Nb<sub>2</sub>VO<sub>6</sub> (C2/m); SevenNet-l3i5 (machine-learned potential); incompressibility: 100 GPa
Mg3HgTe3Se (R3m); DFT-PBEsol; incompressibility: 38 GPa
Co<sub>6</sub>ZnCd<sub>2</sub>Si<sub>3</sub> (Cmmm); DFT (r2SCAN); incompressibility: 183 GPa
Ca4ZnCdN4 (Cmmm); vdW-DF-C09; incompressibility: 88 GPa